DFT results

CH₃C(CH₂)OH/Ru(0001) was studied in rev-vdW-DF2, where its minimum adsorbate–surface C–Ru distance equals 2.13 Å, its minimum adsorbate–surface H–Ru distance equals 1.97 Å, its minimum adsorbate–surface O–Ru distance equals 2.29 Å, its C–H bond length in the adsorbate equals 1.15 Å, its longest C-C bond length in the adsorbate equals 1.50 Å and its C–O bond length in the adsorbate equals 1.45 Å.